LaRhPdP<sub>2</sub>, film, in (100) orientation,, ~8 Å thick, indexed on the ordered crystal's axes, outermost La replaced by Y by vdW-DF3-opt2 → workfunction 4.67 eV
NbW<sub>2</sub>Mo<sub>3</sub> (space group #65), (010) slab, slab thickness = 9.5 Å by HISS → workfunction 3.72 eV